First-principles data

HSE06 on r2SCAN geometries gives an O atom (bonded to 2 In and 2 Ga; 3.35 Å from the defect) at interstitial H (charge +1; as a hydroxyl; nearest metals In at 2.7 Å, In at 2.7 Å, In at 2.7 Å, Ga at 3.0 Å and In at 3.3 Å) in amorphous In-Ga oxide (In:Ga = 1:1) (remark: such values missed their lab check; a learned potential made the glass) a ¹⁷O quadrupole coupling C_Q (eQV_zz/h) of -1.17 MHz.

HSE06 on r2SCAN geometries predicts that an O atom (bonded to 3 In and 1 Zn at 2.06 to 2.34 Å) in amorphous In-Ga-Zn-O (In:Ga:Zn = 3:1:2) (no defects, quench #3) (remark: such values missed their lab check; a learned potential made the glass) has a ¹⁷O quadrupole coupling C_Q (eQV_zz/h) of -2.11 MHz.

HSE06 on r2SCAN geometries predicts that an O atom (bonded to 3 In and 1 Zn; 3.29 Å from the defect) at an O vacancy (charge 0; the missing O was bonded to 3 In and 1 Zn; nearest metals Zn at 1.8 Å, In at 2.1 Å, In at 2.6 Å, In at 2.7 Å and Ga at 3.1 Å) in amorphous In-Ga-Zn-O (In:Ga:Zn = 4:2:3) (remark: such values missed their lab check; a learned potential made the glass) has a ¹⁷O quadrupole coupling C_Q (eQV_zz/h) of -2.61 MHz.

LAK on r2SCAN geometries gives an O atom (bonded to 2 Ga and 1 Zn; 3.03 Å from the defect) at an O vacancy holding one H (charge -1; as H on metal; the missing O was bonded to 1 In, 1 Ga and 1 Zn; nearest metals In at 1.6 Å, Ga at 1.7 Å, Zn at 2.5 Å, Zn at 2.7 Å and Ga at 3.7 Å) in amorphous InGaZnO4 (remark: such values missed their lab check; a learned potential made the glass; metals trap two of the electrons, and in HSE06 such forms are almost never as stable as charge +1) a ¹⁷O quadrupole coupling C_Q (eQV_zz/h) of 4.37 MHz.